First-principles data

* monoclinic Cd16Zn15InPTe31 (No. 8): HSEsol volumetric mass density 5.80 g/cm3, E_hull (compound itself excluded from the hull) 20 meV per atom
* triclinic Li3CuHgZnSnSiS8 (No. 1), (1-10) surface plane: r2SCAN surface energy σ 0.31 J/m^2
* hexagonal Ni18Ge7Si2 (No. 187): r2SCAN atomic volume 11.3 Å³/atom
* tetragonal ordered Ta0.75Nb0.25Re (No. 139): r2SCAN shear modulus μ 154 GPa, Young's modulus 394 GPa